Simulation summary

compound	case	functional	remark	result
amorphous InGaZnO$_4$ (a-InGaZnO$_4$)	O atom (bonded to 1 Ga and 2 Zn; to 2 Ga and 1 Zn without the defect; 1.70 Å from the defect) at an O vacancy holding one H (charge +1; as H on metal; the missing O was bonded to 2 Ga and 2 Zn; nearest metals Zn at 1.7 Å, Ga at 1.7 Å, Ga at 2.3 Å, Zn at 2.6 Å and Zn at 3.6 Å)	r2SCAN	such values missed their lab check; a learned potential made the glass	¹⁷O C_Q 3.93 MHz; quadrupolar asymmetry parameter η$_Q$ 0.71
amorphous In-Ga-Zn-O (In:Ga:Zn = 10:1:1)	O atom (bonded to 4 In at 2.12 to 2.43 Å), defect-free, quenched sample 1	LAK on r2SCAN geometries	such values missed their lab check; a learned potential made the glass	¹⁷O C_Q 1.93 MHz